V_O near the a-Al₂O₃/bixbyite-In₂O₃(001) interface, 1.1 Å into the amorphous Al2O3 from interface 2, total charge 0, reaction: the O vacancy + H2 → 2 H on its cations by r2SCAN+rVV10 (remark: one path at one site in one model; an end point may not be fully relaxed; may include a change elsewhere in the stack; not checked against measurements) => energy of the initial state with respect to the neutral site plus free H₂ 0.55 eV, FS energy referenced to the separated reactants, neutral site and gas-phase H₂ -0.67 eV
O vacancy near the amorphous Al₂O₃/amorphous In₃GaZn₂O₈ interface, 5.1 Å into the amorphous Al2O3 from interface 2, total charge 0, reaction: the O vacancy + H2 → 2 H on its cations by hybrid DFT (HSE06) (remark: one path at one site in one model; not checked against measurements) => energy of the initial state with respect to the neutral site plus free H₂ 0.82 eV, apparent activation energy relative to the separated neutral site and gas-phase H₂ 1.75 eV, FS energy referenced to the separated reactants, neutral site and gas-phase H₂ 0.14 eV
O vacancy near the amorphous HfO₂/amorphous Al₂O₃ interface, 0.9 Å into the amorphous HfO2 from interface 1, total charge 0, reaction: among the atoms of the O vacancy + H2, a step that breaks Hf-H, Hf-H and Al-H and forms Hf-H, Hf-H and Al-H by r2SCAN+rVV10 (remark: one path at one site in one model; not checked against measurements) => energy of the initial state with respect to the neutral site plus free H₂ -0.99 eV, FS energy referenced to the separated reactants, neutral site and gas-phase H₂ -0.99 eV
a regular Hf-O bond near the interface of amorphous HfO2 on amorphous In2O3, 1.5 Å into the amorphous HfO2 from interface 2, total charge 0, reaction: among the atoms of Hf-O + H2, a step that breaks In-O, In-O, In-O, In-O, In-O, O-Hf and H-H and forms In-O, In-O, In-O, In-O, In-O, In-O, In-O, O-H and O-H by HISS (remark: one path at one site in one model; an end point may not be fully relaxed; may include a change elsewhere in the stack; not checked against measurements) => energy of the initial state with respect to the neutral site plus free H₂ 0.70 eV
O vacancy near the amorphous HfO₂/amorphous InGaZn₄O₇ interface, 0.6 Å into the amorphous InGaZn4O7 from interface 1, total charge 0, reaction: the O vacancy + H2 → 2 H on its cations by r2SCAN+rVV10 (remark: one path at one site in one model; the H2 is bound to the site; the reactants have a lower arrangement; not checked against measurements) => energy of the initial state with respect to the neutral site plus free H₂ 1.05 eV
a regular In-O bond near the interface of amorphous SiO2 on amorphous InGaZnO4 (model 2), 0.2 Å into the amorphous SiO2 from interface 2, total charge 0, reaction: In-O + H2 → In-H + H-O by r2SCAN+rVV10 (remark: one path at one site in one model; may include a change elsewhere in the stack; not checked against measurements) => energy of the initial state with respect to the neutral site plus free H₂ -0.12 eV, apparent activation energy relative to the separated neutral site and gas-phase H₂ 1.25 eV, FS energy referenced to the separated reactants, neutral site and gas-phase H₂ 1.10 eV
an O vacancy near the interface of monoclinic HfO2(001) on amorphous SiO2, 1.5 Å into the monoclinic HfO2 from interface 1, total charge 0, reaction: the O vacancy + H2 → 2 H on its cations by RPBE (remark: one path at one site in one model; the H2 is bound to the site; the start was held apart, and is no minimum; not checked against measurements) => energy of the initial state with respect to the neutral site plus free H₂ 0.20 eV
a regular Si-N bond near the interface of nitrided SiO2 on 4H-SiC(11-20), 0.8 Å into the 4H-SiC from interface 1, total charge 0, reaction: Si-N + H2 → Si-H + H-N by RPBE (remark: one path at one site in one model; not checked against measurements) => energy of the initial state with respect to the neutral site plus free H₂ 0.56 eV, apparent activation energy relative to the separated neutral site and gas-phase H₂ 2.64 eV, FS energy referenced to the separated reactants, neutral site and gas-phase H₂ 1.87 eV
O vacancy near the amorphous La₂O₃/amorphous SiO₂ interface, 0.5 Å into the amorphous La2O3 from interface 1, total charge 0, reaction: the O vacancy + H2 → 2 H on its cations by HISS (remark: one path at one site in one model; not checked against measurements) => energy of the initial state with respect to the neutral site plus free H₂ 0.42 eV, apparent activation energy relative to the separated neutral site and gas-phase H₂ 0.68 eV, FS energy referenced to the separated reactants, neutral site and gas-phase H₂ -0.57 eV
a regular Ga-O bond near the interface of amorphous Al2O3 on amorphous InGaZnO4, 1.1 Å into the amorphous InGaZnO4 from interface 2, total charge 0, reaction: Ga-O + H2 → Ga-H + H-O by hybrid DFT (HSE06) (remark: one path at one site in one model; may include a change elsewhere in the stack; not checked against measurements) => energy of the initial state with respect to the neutral site plus free H₂ 1.39 eV, apparent activation energy relative to the separated neutral site and gas-phase H₂ 1.96 eV, FS energy referenced to the separated reactants, neutral site and gas-phase H₂ 1.76 eV
near-interface O vacancy in GeO₂/Ge(001), 5.1 Å into the amorphous GeO2 from interface 2, total charge 0, reaction: Ge-Ge + H2 → Ge-H + H-Ge by r2SCAN+rVV10 (remark: one path at one site in one model; may include a change elsewhere in the stack; not checked against measurements) => energy of the initial state with respect to the neutral site plus free H₂ -0.10 eV, apparent activation energy relative to the separated neutral site and gas-phase H₂ 1.44 eV, FS energy referenced to the separated reactants, neutral site and gas-phase H₂ -0.96 eV
regular Hf-O bond near the interface of HfO2 on Si(001), 1.7 Å into the amorphous HfO2 from interface 1, the upper (001) face of Si against HfO2, total charge 0, reaction: among the atoms of Hf-O + H2, a step that breaks Si-O and H-H and forms Si-H, O-Hf and O-H by DFT (r2SCAN) (remark: one path at one site in one model; an end point may not be fully relaxed; the path dips below its start; not checked against measurements) => energy of the initial state with respect to the neutral site plus free H₂ 0.29 eV
interface-adjacent O vacancy for o-Hf₀.₅Zr₀.₅O₂(100) on a-SiO₂, 1.8 Å into the amorphous SiO2 from interface 1, total charge 0, reaction: Si-Si + H2 → Si-H + H-Si by RPBE (remark: one path at one site in one model; not checked against measurements) => energy of the initial state with respect to the neutral site plus free H₂ 0.51 eV, apparent activation energy relative to the separated neutral site and gas-phase H₂ 2.96 eV
O vacancy near the amorphous Al₂O₃/amorphous InGa₃Zn₂O₈ interface, 4.9 Å into the amorphous InGa3Zn2O8 from interface 1, total charge 0, reaction: the O vacancy + H2 → 2 H on its cations by DFT (r2SCAN) (remark: one path at one site in one model; not checked against measurements) => energy of the initial state with respect to the neutral site plus free H₂ 0.29 eV, apparent activation energy relative to the separated neutral site and gas-phase H₂ 1.10 eV, FS energy referenced to the separated reactants, neutral site and gas-phase H₂ 0.05 eV
ordinary Hf–O bond in the vicinity of the interface of amorphous HfO₂ on amorphous In₃GaZn₂O₈, 0.8 Å into the amorphous HfO2 from interface 1, total charge 0, reaction: Hf-O + H2 → Hf-H + H-O by hybrid DFT (HSE06) (remark: one path at one site in one model; not checked against measurements) => energy of the initial state with respect to the neutral site plus free H₂ 1.08 eV, apparent activation energy relative to the separated neutral site and gas-phase H₂ 1.60 eV, FS energy referenced to the separated reactants, neutral site and gas-phase H₂ 1.12 eV
near-interface O vacancy in Al₂O₃/Ge(001), 0.4 Å into the amorphous Al2O3 from interface 1, the upper (001) face of Ge against Al2O3, total charge 0, reaction: among the atoms of the O vacancy + H2, a step that breaks Ge-H, Ge-H and Al-O and forms Ge-H, Ge-H, Ge-O, O-Al, Al-O and Al-H by DFT (r2SCAN) (remark: one path at one site in one model; not checked against measurements) => energy of the initial state with respect to the neutral site plus free H₂ 0.51 eV, FS energy referenced to the separated reactants, neutral site and gas-phase H₂ 0.95 eV